Computed values

NdCo2Cd (Pmma) was studied in GAM, where its spin polarisation near the Fermi level equals 46.84 % and its largest spin moment on one atom equals 3.355 μB. Hf2Zr2MnFe3 (P4mm, tetragonal) ((2,2) superlattice) was studied in PBEsol, where its spin polarisation near the Fermi level equals -7.82 %. LaCeAu2Sb2Bi2 (Pmm2, orthorhombic) ((1,1) superlattice) was studied in PBEsol, where its spin polarisation near the Fermi level equals 30.88 % and its largest spin moment on one atom equals 0.391 μB. Within rVV10, a two-dimensional (2D) nanosheet of Mn2Ga2Se5 (parallel-stacked bilayer, Se on top of Ga) (remark: doubtful) is found to have a spin polarisation near the Fermi level of -0.81 %. Within PBEsol, Mn2PtNi3 (P4/mmm, tetragonal) is found to have a spin polarisation near the Fermi level of 17.91 % and a largest spin moment on one atom of 3.168 μB. Within LDA (VWN), SmBiO2Br2 (P4mm, tetragonal) ((1,1) superlattice) is found to have a spin polarisation near the Fermi level of 99.00 % and a largest spin moment on one atom of 5.133 μB. HfTiBr3Cl3 (P31m, trigonal) ((1,1) superlattice) was studied in rev-vdW-DF2 (remark: doubtful: the k-mesh, or the interpolation on it, may be too coarse), where its spin polarisation near the Fermi level equals 49.50 % and its largest spin moment on one atom equals 0.505 μB. Within r²SCAN, Ir2Co2SiGe (P4/nmm, tetragonal) ((2,2) superlattice) is found to have a spin polarisation near the Fermi level of -61.50 % and a largest spin moment on one atom of 1.535 μB. IrCo4Ni (C2, monoclinic) was studied in PBEsol, where its spin polarisation near the Fermi level equals -25.89 % and its largest spin moment on one atom equals 1.665 μB. Within PBEsol, MnCo2 (Fmmm, orthorhombic) is found to have a spin polarisation near the Fermi level of -14.01 % and a largest spin moment on one atom of 1.786 μB. Within r²SCAN, FeRuNi2Au4 (P4mm, tetragonal) ((1,1) superlattice) is found to have a spin polarisation near the Fermi level of -30.35 % and a largest spin moment on one atom of 3.194 μB. Within r²SCAN, Sc6Ru4FeCo (P4/mmm, tetragonal) ((1,1) superlattice) is found to have a spin polarisation near the Fermi level of -31.41 % and a largest spin moment on one atom of 2.460 μB.